| formula | space group | theory | remark | result |
|---|---|---|---|---|
| Mo2FePt | P4/mmm | r2SCAN + spin-orbit coupling | - | magnetocrystalline anisotropy constant -0.82 MJ/m³; MCA energy -0.29 meV per magnetic atom |
| MnF$_{2}$·2H$_{2}$O | No. 12 | r2SCAN+U+rVV10 shifted to the HSE06 gap | - | static index of refraction (electronic only) 1.48; high-frequency dielectric constant ε$_{∞}$ 2.19; index of refraction n for 589 nm light 1.49; long-wavelength birefringence 0.061; 589 nm birefringence 0.060; ν$_{d}$ 79 |
| Y$_{2}$MgRu$_{3}$ | No. 194 | r²SCAN | - | n(Y 4d) per atom summed over filled states 2.1; centre of gravity of the occupied Y 4d states with respect to the Fermi energy -2.04 eV; n(Ru 4d) per atom summed over filled states 7.4; centre of gravity of the occupied Ru 4d states with respect to the Fermi energy -2.21 eV |
| KLiSnF$_{6}$ | No. 163 | r²SCAN | - | V/N 15.6 Å³/atom |
| strontium orthogermanate (Sr$_{2}$GeO$_{4}$) | No. 139 | r²SCAN | - | ΔE$_{f}$ -2.67 eV per atom |
| CuCdCr$_{4}$Se$_{8}$ | No. 216 | r²SCAN | - | plasma frequency 1.69 eV; Fermi velocity v$_{F}$ (rms) 2.63 ×10⁵ m/s; ρ·λ 46.6 ×10⁻¹⁶ Ω m²; spin polarisation of the current 61 % |
| TaCu$_{3}$Po$_{2}$Se$_{2}$ | No. 35 | r2SCAN+rVV10 shifted to the HSE06 gap | - | refractive index at 589 nm for light polarized along a 3.83; real part of the refractive index for E ∥ b at 589 nm 3.55; refractive index at 589 nm for light polarized along c 3.50 |
| LaPdZn | No. 62 | r²SCAN | - | ΔE$_{f}$ -0.72 eV per atom |
| ScTiCu$_{4}$ZnGa | No. 123 | r²SCAN | - | partial DOS of Sc 3d states at E$_{F}$ per eV and Sc atom 0.81; partial DOS of Ti 3d states at E$_{F}$ per eV and Ti atom 1.07; partial DOS of Cu 3d states at E$_{F}$ per eV and Cu atom 0.11; partial DOS of Zn 3d states at E$_{F}$ per eV and Zn atom 0.008; partial DOS of Ga 4s states at E$_{F}$ per eV and Ga atom 0.019; partial DOS of Ga 4p states at E$_{F}$ per eV and Ga atom 0.21 |
| NbFeNiAl | F-43m | r²SCAN | metallic, and in good metals electrons carry most of the heat | B/G 1.98; longitudinal sound velocity v$_{L}$ 6.59 km s⁻¹; transverse sound velocity 3.62 km s⁻¹; Debye velocity 4.03 km s⁻¹; characteristic Debye temperature Θ 507 K; κ$_{min}$ 1.4 W/m-K |
| Zr$_{2}$Co$_{3}$Ni$_{4}$ | No. 69 | r²SCAN | - | V/N 12.8 Å³/atom |
| SrLa$_{2}$F$_{8}$ | No. 8 | r²SCAN | - | average Bader charge of Sr 1.75 e; average Bader charge of La 2.37 e; average Bader charge of F -0.81 e |
| Ba2Au2Ge | C2/m | r²SCAN | - | imaginary dielectric function ε$_{2}$ (interband only) at 0.5 eV 32; imaginary dielectric function ε$_{2}$ (interband only) at 0.75 eV 34; imaginary dielectric function ε$_{2}$ (interband only) at 1 eV 22; imaginary dielectric function ε$_{2}$ (interband only) at 1.25 eV 23; imaginary dielectric function ε$_{2}$ (interband only) at 1.5 eV 20; imaginary dielectric function ε$_{2}$ (interband only) at 2 eV 12 |
| barium gallate (BaGa$_{2}$O$_{4}$) | No. 36 | r²SCAN | - | bulk modulus B$_{0}$ 80 GPa |
| BaVOF5 | Pbcm | r²SCAN | - | B/G 3.38; longitudinal sound velocity v$_{L}$ 3.33 km s⁻¹; transverse sound velocity 1.53 km s⁻¹; Debye velocity 1.73 km s⁻¹; characteristic Debye temperature Θ 209 K; κ$_{min}$ 0.59 W/m-K |
| TaRu$_{2}$Zn | No. 225 | r²SCAN | - | nearest-neighbour bond length d(Ru–Zn) 2.66 Å; nearest-neighbour bond length d(Ta–Ru) 2.66 Å |
| Na$_{2}$Sb(SO$_{4}$)F$_{3}$ | No. 64 | r²SCAN | - | bandgap pressure coefficient α$_{P}$ 44.0 meV/GPa; calculated derivative of the band gap with respect to ln V -1.59 eV; calculated dE_g^dir/d ln V -1.22 eV; K 36.1 GPa |
| TBCCO-2212 (Tl$_{2}$Ba$_{2}$CaCu$_{2}$O$_{8}$) | No. 139 | r2SCAN+U | - | absolute value of eQV_zz/h at the copper nucleus 17.8 MHz; highest ν$_{NQR}$(Cu) 8.92 MHz |
| SrSnS$_{3}$ | No. 148 | r2SCAN+rVV10 shifted to the HSE06 gap | - | n(E ⊥ c) at 589 nm 2.62; refractive index at 589 nm for light polarized along c 2.50 |
| C$_{9}$H$_{13}$NO$_{2}$S | No. 4 | r2SCAN+rVV10 | - | absolute value of eQV_zz/h at the sulfur nucleus 5.98 MHz; highest ν$_{NQR}$(S) 3.11 MHz |
| FeV$_{2}$O$_{6}$ | No. 102 | r2SCAN+U | - | average Bader charge of Fe 1.97 e; average Bader charge of V 2.33 e; average Bader charge of O -1.10 e |
| CaPdBi | No. 216 | r2SCAN+rVV10 | - | nearest-neighbour bond length d(Ca–Pd) 2.91 Å; nearest-neighbour bond length d(Pd–Bi) 2.91 Å |
| Zn$_{4}$OS$_{3}$ | No. 215 | r²SCAN | - | Bader volume averaged over Zn sites 12.4 Å^3; Bader volume averaged over O sites 14.6 Å^3; Bader volume averaged over S sites 24.9 Å^3 |
| Ba8AgAu2N | Cmmm | r²SCAN | - | real part of the dielectric function at 633 nm -4.2; imaginary part of the dielectric function at 633 nm 6.2 |